Calculated properties

Q: What does HSE06@PBE give for ordered Mg0.5Zn0.5Cl2 in P2/m, monoclinic?
A: The computed smallest direct gap is 5.726 eV.

Q: What does DFT-r2SCAN give for tin dioxide in P3_221, trigonal (remark: doubtful: it includes the strain energy of another functional's geometry)?
A: The ΔHf is -1.44 eV per atom.
As measured, SnO2 (rutile, P42/mnm) has a formation enthalpy of -138.8 kcal/mol.